DFT results

crystal; system; theory; remark; result
Al(EtCp)(CH3) adsorbed on Al-terminated Ni2Al3(10-11); -; RPBE//rev-vdW-DF2; "the same calculation in rev-vdW-DF2 missed its lab check; an adsorbate's ring lies on the surface, and has nearly left its metal"; formation energy, ΔE_form, using solid Al, CH4 gas and H2 gas as references 8.49 eV
H_i near the Al2O3/In0.5Ga0.5As(110) interface; 0.2 Å into the amorphous Al2O3 from interface 2, the lower (110) face of In0.5Ga0.5As against Al2O3, bonded to 1 As at charge +1, bonded to 1 Al + 1 Ga at charge -1, Fermi level at the VBM of In0.5Ga0.5As, against H2 molecules; HISS; "one site in one model; not checked against measurements"; formation energy (q = +1) -0.62 eV
adsorbed SiHCl2 on the mixed Ru/Si-terminated (110) surface of CsCl-type RuSi with a precoverage of 7.2 Cl atoms per nm²; 0.97 nm² cell; r2SCAN+rVV10//rev-vdW-DF2; "the same calculation in rev-vdW-DF2 missed its lab check on clean surfaces; the layer rearranges into a higher form than its reference, and a lower one may exist; an adsorbed state may be short-lived"; "ΔE_form with HCl, SiH4 and H2 gases as the energy reference -2.15 eV; ΔΔE_ads vs. clean surface (positive = weaker binding) 1.13 eV"
Cl on O's site in amorphous In-Zn oxide (In:Zn = 1:5); mean over sites, Fermi level at the conduction band minimum, against ½Cl2 and ½O2; HISS; "a learned potential made the glass; not checked against measurements; the sites that gave a value needn't be typical; some sites trap no further electrons; some of its traps are shallow in r2SCAN, and may ionise in a larger cell"; defect formation energy, q = -1 3.18 eV
an O vacancy near the interface of amorphous La2O3 on amorphous SiO2; 4.9 Å into the amorphous La2O3 from interface 2, at a site bonded to 4 La, Fermi level at the VBM of amorphous La2O3, against O2 molecules; HSE06; "one site in one model; the defect moves or rebonds away from this site; a lower structure may be missing; not checked against measurements"; formation energy (q = +2) -1.71 eV
NH2NH/Ru(10-15) precovered with tmm at a density of 2.2 nm⁻²; 1.35 nm² cell, tmm: trimethylenemethane; r2SCAN+rVV10//rev-vdW-DF2; "the same calculation in rev-vdW-DF2 missed its lab check on clean surfaces; the layer rearranges into a lower form than its reference; the search may have missed a lower arrangement of the layer"; "E_f (vs. NH3(g), H2(g)) 0.24 eV; ΔΔE_ads vs. clean surface (positive = weaker binding) 0.30 eV"
Al(CH3CH(CH2)CH3)(iPr-amd) adsorbed on Al/Cu-terminated η2-CuAl(001) (axes b < c < a); iPr-amd: N,N'-diisopropylacetamidinate; rev-vdW-DF2; this method missed its lab check; formation energy referenced to solid Al and gas-phase CH4, NH3 and H2 6.35 eV
CH2OH on CH2CHCH2/Mo(321) at a precoverage of 2.7 CH2CHCH2/nm²; 1.11 nm² cell; optB88-vdW//rev-vdW-DF2; the same calculation in rev-vdW-DF2 missed its lab check on clean surfaces; "ΔE_form with CH4, H2O and H2 gases as the energy reference 0.61 eV; ΔΔE_ads vs. clean surface (positive = weaker binding) 0.33 eV"
gallium on the silicon site near the interface of SiO2 on polar-face GaN; 3.8 Å into the amorphous SiO2 from interface 2, the N face, (000-1), of GaN against SiO2, at a site bonded to 4 O, Fermi level at the VBM of GaN, against α-Ga and Si; HISS; "one site in one model; a hybrid's energy for a metal is a doubtful reference; not checked against measurements"; formation energy (q = -1) 6.42 eV
Ni(cyclo[CCHCHCHCH])(NO) adsorbed on Al-terminated NiAl(100); -; optB88-vdW//rev-vdW-DF2; "the same calculation in rev-vdW-DF2 missed its lab check; an adsorbate's ring lies on the surface, and has nearly left its metal; some starts fell apart, so it may be short-lived"; E_f [Ni(s)/CH4(g)/NH3(g)/H2O(g)/H2(g) references] 5.35 eV
Co(CH3C(O)CC(CH3)O)* on Co/Si-terminated CoSi2(110); -; rev-vdW-DF2; this method missed its lab check; formation energy referenced to solid Co and gas-phase CH4, H2O and H2 3.33 eV
CoCl* on Co/Si-terminated CoSi(100) with Si* preadsorbed at 13.7 nm⁻²; 1.17 nm² cell; r2SCAN+rVV10//rev-vdW-DF2; "the same calculation in rev-vdW-DF2 missed its lab check on clean surfaces; the surface itself rearranges; the layer rearranges into a higher form than its reference, and a lower one may exist; the slab's lower magnetic state isn't used"; formation energy, ΔE_form, using solid Co, HCl gas and H2 gas as references -1.55 eV
an As vacancy near the interface of Al2O3 on Ga-terminated GaAs(001); 1.7 Å into the GaAs from interface 1, the upper cation-terminated (001) face of GaAs against Al2O3, at a site bonded to 4 Ga, Fermi level at the VBM of GaAs, against grey As; HSE06; "one site in one model; includes a wider rearrangement of the stack; not converged with the cell's size; not checked against measurements"; formation energy (q = -1) 4.02 eV
a Mo vacancy near the interface of amorphous HfO2 on monolayer MoS2; 3.1 Å into the monolayer MoS2 from interface 2, at a site bonded to 6 S, Fermi level at the VBM of monolayer MoS2, against bcc Mo; HISS; "one site in one model; the carrier is trapped on other atoms nearby; a hybrid's energy for a metal is a doubtful reference; not checked against measurements"; "formation energy (q = 0) 7.84 eV; formation energy (q = -1) 8.79 eV"
H_i near the a-La2O3/a-HfO2 interface; 0.7 Å into the amorphous La2O3 from interface 1, bonded to 1 O at charge +1, bonded to 1 Hf + 2 La at charge -1, Fermi level at the VBM of amorphous La2O3, against H2 molecules; HISS; "one site in one model; its depth differs with its charge; not checked against measurements"; formation energy (q = +1) -2.84 eV
Ir(100) with adsorbed CH3C(O)2CHC(CH2)O; -; rev-vdW-DF2; this method missed its lab check; ΔE_form with CH4, H2O and H2 gases as the energy reference 4.17 eV